Computed values

When an ordered alloy with Zr on 1 of 16 Mo sites in Mo [Im-3m] (neutral Mo15Zr cell of symmetry Pm-3m, in tension along [100], other stresses relaxed) is calculated with RPBE, the true stress at 12.5% tensile strain is 24.9 GPa and the true stress at 15% tensile strain is 24.3 GPa.
We ran RPBE on BAs [F-43m] (under a constant hydrostatic pressure of 8 GPa, in tension along [100], other stresses relaxed, stress and strain counted from the hydrostatic state) and found that its true stress at 30% tensile strain is 55.7 GPa, its true stress at 32.5% tensile strain is 55.7 GPa and its true stress at 35% tensile strain is 54.1 GPa.
We ran r2SCAN on Y<sub>2</sub>O<sub>3</sub> [#206] (bixbyite, tensile strain along [100] with the remaining stresses zero) (remark: past the first instability in r2SCAN) and found that its true stress at 20% tensile strain is 37.1 GPa, its true stress at 20.6% tensile strain is 37.7 GPa, its true stress at 21.2% tensile strain is 38.4 GPa, its true stress at 22.5% tensile strain is 37.8 GPa, its true stress at 23.1% tensile strain is 37.2 GPa and its true stress at 23.8% tensile strain is 36.2 GPa.
When a periodically ordered alloy containing 1 Co_Ru per 16 Ru lattice sites in Ru [#194] (cell formula Ru<sub>15</sub>Co, SG P-6m2, charge 0, tensile axis [0001], other σ<sub>ij</sub> = 0) is calculated with PBEsol (remark: may be of another magnetic state), the true stress at 1% tensile strain is 5.77 GPa, the true stress at 2.5% tensile strain is 13.9 GPa, the true stress at 5% tensile strain is 26.0 GPa, the true stress at 7.5% tensile strain is 36.3 GPa, the true stress at 8.8% tensile strain is 40.4 GPa and the true stress at 10% tensile strain is 43.8 GPa.
We ran PBEsol on Ni<sub>2</sub>Si [#62] (Co<sub>2</sub>Si-type, b < a < c, uniaxial tension along [100], all other stress components relaxed) and found that its true stress at 1% tensile strain is 1.61 GPa, its true stress at 2.5% tensile strain is 3.47 GPa, its true stress at 5% tensile strain is 5.39 GPa, its true stress at 6.2% tensile strain is 5.81 GPa, its true stress at 6.9% tensile strain is 5.93 GPa and its true stress at 7.5% tensile strain is 5.95 GPa.
We ran RPBE on La<sub>2</sub>O<sub>3</sub> [#164] (A-type, tensile strain applied along [2-1-10], all other stresses kept at zero) (remark: past the first instability in r2SCAN) and found that its true stress at 7.5% tensile strain is 3.81 GPa, its true stress at 10% tensile strain is 5.32 GPa, its true stress at 12.5% tensile strain is 6.72 GPa, its true stress at 15% tensile strain is 8.03 GPa, its true stress at 17.5% tensile strain is 9.18 GPa and its true stress at 20% tensile strain is 10.1 GPa.
We ran r2SCAN on V [Im-3m] (in tension along [111], other stresses relaxed) (remark: past the first instability in r2SCAN) and found that its true stress at 42.5% tensile strain is 32.6 GPa.
We ran PBEsol on Al<sub>3</sub>Sc [#221] (L1_2, 4 GPa constant pressure, tensile load along [111], other stress components relaxed, stress and strain referenced to the state under pressure) and found that its true stress at 1% tensile strain is 2.11 GPa, its true stress at 2.5% tensile strain is 4.97 GPa, its true stress at 5% tensile strain is 9.03 GPa, its true stress at 7.5% tensile strain is 12.3 GPa, its true stress at 10% tensile strain is 15.1 GPa and its true stress at 12.5% tensile strain is 17.3 GPa.
When Ge [#194] (hexagonal-diamond structure, in tension along [0001], other stresses relaxed) is calculated with RPBE, the true stress at 1% tensile strain is 1.28 GPa, the true stress at 2.5% tensile strain is 3.06 GPa, the true stress at 5% tensile strain is 5.65 GPa, the true stress at 7.5% tensile strain is 7.79 GPa, the true stress at 10% tensile strain is 9.44 GPa and the true stress at 12.5% tensile strain is 10.5 GPa.
We ran RPBE on TiO<sub>2</sub> [#141] (anatase-type lattice, tensile strain along [100] under uniaxial stress, other stresses relaxed) (remark: past the first instability in r2SCAN) and found that its true stress at 5% tensile strain is 8.09 GPa, its true stress at 7.5% tensile strain is 11.3 GPa, its true stress at 10% tensile strain is 13.8 GPa, its true stress at 12.5% tensile strain is 15.7 GPa, its true stress at 15% tensile strain is 17.0 GPa and its true stress at 17.5% tensile strain is 17.6 GPa.
We ran PBEsol on TaAl<sub>3</sub> [#139] (D022 structure, uniaxial tension along [001] at a constant hydrostatic pressure of 4 GPa, all other stress components relaxed, stress and strain measured from the hydrostatic state) (remark: past the first instability in r2SCAN) and found that its true stress at 32.5% tensile strain is 34.9 GPa.
When GaSb [#216] (constant hydrostatic P = −2 GPa, tension ∥ [111], other σ<sub>ij</sub> relaxed, σ and ε referenced to the state under P alone) is calculated with r2SCAN, the true stress at 13.8% tensile strain is 7.56 GPa, the true stress at 15% tensile strain is 7.52 GPa, the true stress at 15.6% tensile strain is 7.36 GPa, the true stress at 16.2% tensile strain is 7.19 GPa and the true stress at 17.5% tensile strain is 6.74 GPa.
When ZrC [#225] (stretched along [111], otherwise unconstrained) is calculated with RPBE, the true stress at 15% tensile strain is 48.1 GPa.
We ran PBEsol on HfSi<sub>2</sub> [#63] (C49-type, c < a < b, uniaxial tensile stress along [001], other stress components zero) (remark: past the first instability in r2SCAN) and found that its true stress at 22.5% tensile strain is 24.1 GPa.
We ran PBEsol on SiO<sub>2</sub> [#92] (α-cristobalite, uniaxial tension along [001], other stresses relaxed) (remark: past the first instability in r2SCAN) and found that its true stress at 42.5% tensile strain is 47.7 GPa, its true stress at 45% tensile strain is 51.3 GPa, its true stress at 47.5% tensile strain is 54.6 GPa, its true stress at 50% tensile strain is 52.7 GPa, its true stress at 51.2% tensile strain is 51.7 GPa and its true stress at 52.5% tensile strain is 50.1 GPa.
We ran RPBE on BaZrO<sub>3</sub> [#221] (cubic perovskite, ideal tensile test along [100], cell free to relax under zero stress in the other components) and found that its true stress at 1% tensile strain is 2.20 GPa and its true stress at 2.5% tensile strain is 5.10 GPa.
We ran RPBE on NbN [Fm-3m] (under a constant hydrostatic tension of 2 GPa, in tension along [111], other stresses relaxed, stress and strain counted from the hydrostatic state) (remark: in r2SCAN the structure is unstable, or nearly so, even before it's strained) and found that its true stress at 1% tensile strain is 1.72 GPa, its true stress at 2.5% tensile strain is 4.51 GPa, its true stress at 5% tensile strain is 9.50 GPa, its true stress at 7.5% tensile strain is 13.7 GPa, its true stress at 10% tensile strain is 17.1 GPa and its true stress at 12.5% tensile strain is 19.2 GPa.
When a periodically ordered alloy containing 1 Nb_W per 16 W lattice sites in W [#229] (W<sub>15</sub>Nb cell in Pm-3m, no net charge, uniaxial-stress tension in [100], other stress components zero) is calculated with PBEsol, the true stress at 15% tensile strain is 30.2 GPa, the true stress at 17.5% tensile strain is 30.0 GPa and the true stress at 20% tensile strain is 26.9 GPa.
We ran r2SCAN on In<sub>2</sub>O<sub>3</sub> [#206] (bixbyite, tensile strain along [111] with the remaining stresses zero) and found that its true stress at 1% tensile strain is 1.72 GPa, its true stress at 2.5% tensile strain is 4.21 GPa, its true stress at 5% tensile strain is 8.02 GPa, its true stress at 7.5% tensile strain is 11.3 GPa, its true stress at 10% tensile strain is 13.8 GPa and its true stress at 12.5% tensile strain is 14.8 GPa.
We ran RPBE on ZnO [#186] (wurtzite, [2-1-10] tension at a fixed hydrostatic pressure of 4 GPa, other stress components relaxed, stress and strain relative to the hydrostatic state) and found that its true stress at 15% tensile strain is 13.9 GPa, its true stress at 17.5% tensile strain is 14.7 GPa, its true stress at 18.8% tensile strain is 14.9 GPa, its true stress at 20% tensile strain is 14.8 GPa, its true stress at 20.3% tensile strain is 14.4 GPa and its true stress at 20.6% tensile strain is 13.3 GPa.
When NbC [#225] (stretched along [110], otherwise unconstrained) is calculated with PBEsol (remark: past the first instability in r2SCAN), the true stress at 40% tensile strain is 62.8 GPa, the true stress at 42.5% tensile strain is 62.2 GPa and the true stress at 45% tensile strain is 61.3 GPa.
When Ge<sub>3</sub>N<sub>4</sub> [#176] (β-Si<sub>3</sub>N<sub>4</sub> prototype, stretched along [10-10] with all other strains free to relax) is calculated with r2SCAN, the true stress at 1% tensile strain is 2.03 GPa, the true stress at 2.5% tensile strain is 5.74 GPa, the true stress at 5% tensile strain is 11.9 GPa, the true stress at 7.5% tensile strain is 17.9 GPa, the true stress at 10% tensile strain is 23.8 GPa and the true stress at 12.5% tensile strain is 29.4 GPa.
When Ti<sub>2</sub>N [#136] (anti-rutile-type structure, in tension along [100], other stresses relaxed) is calculated with PBEsol, the true stress at 30% tensile strain is 30.5 GPa, the true stress at 32.5% tensile strain is 30.5 GPa, the true stress at 35% tensile strain is 30.3 GPa and the true stress at 37.5% tensile strain is 30.0 GPa.
We ran PBEsol on HfO<sub>2</sub> [#29] (polar orthorhombic structure with a > c > b, pulled along [010], all other stress components relaxed to zero) and found that its true stress at 15% tensile strain is 40.9 GPa, its true stress at 17.5% tensile strain is 40.1 GPa and its true stress at 20% tensile strain is 28.7 GPa.
We ran r2SCAN on SiC [F-43m] (in tension along [210], other stresses relaxed) and found that its true stress at 1% tensile strain is 4.24 GPa, its true stress at 2.5% tensile strain is 10.5 GPa, its true stress at 5% tensile strain is 20.4 GPa, its true stress at 7.5% tensile strain is 29.6 GPa, its true stress at 10% tensile strain is 37.7 GPa and its true stress at 12.5% tensile strain is 44.6 GPa.
When InAs [F-43m] (under a constant hydrostatic tension of 2 GPa, in tension along [111], other stresses relaxed, stress and strain counted from the hydrostatic state) is calculated with PBEsol, the true stress at 15% tensile strain is 7.89 GPa, the true stress at 16.2% tensile strain is 7.75 GPa and the true stress at 17.5% tensile strain is 7.42 GPa.
When ZrO2 [Pca21] (polar orthorhombic structure, axes b < c < a, in tension along [010], other stresses relaxed) is calculated with RPBE, the true stress at 1% tensile strain is 2.91 GPa, the true stress at 2.5% tensile strain is 7.36 GPa, the true stress at 5% tensile strain is 14.7 GPa, the true stress at 7.5% tensile strain is 21.8 GPa, the true stress at 8.8% tensile strain is 24.9 GPa and the true stress at 10% tensile strain is 27.8 GPa.
When SnO2 [P42/mnm] (rutile-type structure, in tension along [001], other stresses relaxed) is calculated with RPBE (remark: past the first instability in r2SCAN), the true stress at 22.5% tensile strain is 27.1 GPa, the true stress at 25% tensile strain is 27.4 GPa, the true stress at 27.5% tensile strain is 27.5 GPa, the true stress at 30% tensile strain is 27.3 GPa and the true stress at 32.5% tensile strain is 26.9 GPa.
When Ni<sub>3</sub>Si [#221] (L12-ordered, fully relaxed [100] tensile test) is calculated with r2SCAN (remark: run without spin, though a magnetic state lies lower at the highest stress), the true stress at 1% tensile strain is 2.33 GPa and the true stress at 2.5% tensile strain is 5.84 GPa.
When Sn [#141] (β-tin-type (A5) structure, tensile loading along [100] with all remaining stresses relaxed to zero) is calculated with RPBE (remark: so low a stress is rough, and there may be a later peak), the true stress at 0.5% tensile strain is 0.04 GPa and the true stress at 1% tensile strain is 0.10 GPa.
When PtAl2 [Fm-3m] (fluorite-type structure, under a constant hydrostatic pressure of 4 GPa, in tension along [111], other stresses relaxed, stress and strain counted from the hydrostatic state) is calculated with PBEsol, the true stress at 1% tensile strain is 1.30 GPa, the true stress at 2.5% tensile strain is 3.05 GPa, the true stress at 5% tensile strain is 5.93 GPa, the true stress at 7.5% tensile strain is 8.53 GPa, the true stress at 10% tensile strain is 10.6 GPa and the true stress at 12.5% tensile strain is 12.1 GPa.
When Ni<sub>3</sub>Al [#221] (L12-ordered, fully relaxed [110] tensile test) is calculated with RPBE, the true stress at 1% tensile strain is 2.08 GPa, the true stress at 2.5% tensile strain is 4.73 GPa, the true stress at 5% tensile strain is 7.75 GPa, the true stress at 6.2% tensile strain is 8.68 GPa, the true stress at 7.5% tensile strain is 9.12 GPa and the true stress at 8.8% tensile strain is 9.02 GPa.